Computed values

When the reaction [C5H7O2]* + MoCl5 → Cl* + [C5H7O2]MoCl4 at a full inhibitor layer of acetylacetone (enol) (bound by Hacac + NH2* → C5H7O2* + NH3; 3.4 per nm²) on amorphous Si3N4 with 4.3 NH2 and 4.3 NH per 100 Å² of surface (supercell area 1.16 nm², p_gas = 10 Pa) is calculated with transition-state theory on optB88-vdW//r2SCAN+rVV10 (remark: not checked against measurements; a higher saddle may lie on the way; from a constrained structure, not a true saddle; its edge-sharing tetrahedra may be unusually reactive; one patch of a glass that a learned potential made; the slab has a lower form; with estimated vibrations), the log10 of the net rate per site in s⁻¹, ignoring competing reactions (250 °C) is -26.2, the log10 of the net rate per site in s⁻¹, ignoring competing reactions (400 °C) is -20.7 and the log10 of the net rate per site in s⁻¹, ignoring competing reactions (550 °C) is -17.3.